SrCaCo(PO₄)₂ (P1̄), for T = 600 K by r²SCAN+U -> cubic anharmonicity of the forces at classical thermal amplitudes as a percentage of the harmonic term 19, four-phonon percentage of the total scattering rate of heat-carrying phonons 19, wave-like tunneling share of κL in percent 45